DFT results

formula; method; remark; result; lab value
C2/m Ga2O3(100) on Fd-3m Si(100); r2SCAN+rVV10 with HSE06 band edges; this method missed its lab check; "VBO (Ga₂O₃ relative to Si) -3.15 eV; CBO (Ga₂O₃ relative to Si) -0.10 eV"; the interface of Si with Ga2O3 (amorphous): valence band offset = 3.5 eV (Si's edge is the higher, amorphous Ga2O3, by PLD, XPS Kraut method), conduction band offset = 0.2 eV (Ga2O3's edge is the higher, amorphous Ga2O3, by PLD, XPS Kraut method)
cubic ScNiBi(110)/cubic ScNiSb(110) heterointerface; r2SCAN+rVV10 with HSE06 band edges; -; "VBO (ScNiBi relative to ScNiSb) 0.20 eV; CBO (ScNiBi relative to ScNiSb) 0.05 eV"; -
hexagonal ZnO(0001)A/hexagonal WS₂(0001) heterointerface; r2SCAN+rVV10 with HSE06 band edges; -; "VBO (ZnO relative to WS₂) -0.12 eV; CBO (ZnO relative to WS₂) 0.89 eV"; -
tetragonal AgAlTe₂(103)/monoclinic Ga₂O₃(100) heterointerface; r2SCAN+rVV10 with HSE06 band edges; -; "VBO (AgAlTe₂ relative to Ga₂O₃) 2.80 eV; CBO (AgAlTe₂ relative to Ga₂O₃) 0.60 eV"; -
InSe(0001) (P6₃/mmc)/cubic HfO₂(111) heterointerface; r2SCAN+rVV10 with HSE06 band edges; -; "VBO (InSe relative to HfO₂) 2.06 eV; CBO (InSe relative to HfO₂) -2.25 eV"; -
rhombohedral IrF₃(101̄1)/tetragonal Bi₂MgO₆(100) heterointerface; r2SCAN+rVV10 with HSE06 band edges; -; "VBO (IrF₃ relative to Bi₂MgO₆) 0.95 eV; CBO (IrF₃ relative to Bi₂MgO₆) 3.11 eV"; -
Fd-3m Si(100) on P-4m2 Si3Ge(110) [diamond structure (100)], fit 2; HSE06; not checked against measurements; "VBO (Si relative to Si₃Ge) -0.26 eV; CBO (Si relative to Si₃Ge) 0.03 eV"; "the interface of Si with Si0.75Ge0.25: conduction band offset = 0 eV (in size, film, strained, on unstrained Si (y = 0), error 60 meV, in situ x-ray photoemission); the interface of Si0.75Ge0.25 with Si: valence band offset = 0.13 eV (Si0.75Ge0.25's edge is the higher)"
I-42d MgSiAs2(100) on I-42d MgGeP2(100), fit 2; r2SCAN+rVV10; not checked against measurements; "VBO (MgSiAs₂ relative to MgGeP₂) 0.27 eV; CBO (MgSiAs₂ relative to MgGeP₂) 0.03 eV"; -
Pbam Ca2SnO4(010) on R3m MoS2(0001); r2SCAN+rVV10 with HSE06 band edges; -; "VBO (Ca₂SnO₄ relative to MoS₂) -0.85 eV; CBO (Ca₂SnO₄ relative to MoS₂) 2.22 eV"; -
tetragonal BaSe₃(100)/hexagonal WSe₂(0001) heterointerface; r2SCAN+rVV10 with HSE06 band edges; -; "VBO (BaSe₃ relative to WSe₂) -0.69 eV; CBO (BaSe₃ relative to WSe₂) -0.25 eV"; -
I-42m Cu2ZnSiTe4(110) on P63mc CdS(11-20); r2SCAN+rVV10 with HSE06 band edges; -; "VBO (Cu₂ZnSiTe₄ relative to CdS) 1.35 eV; CBO (Cu₂ZnSiTe₄ relative to CdS) 0.04 eV"; -
R3m GeTe(11-20) on Fm-3m HfO2(110); r2SCAN+rVV10 with HSE06 band edges; -; "VBO (GeTe relative to HfO₂) 4.39 eV; CBO (GeTe relative to HfO₂) -0.34 eV"; -